tetragonal CHN in I4mm (at 2 GPa) was studied in rVV10 (remark: without LO-TO splitting), where its highest zone-center phonon equals 3128 cm-1.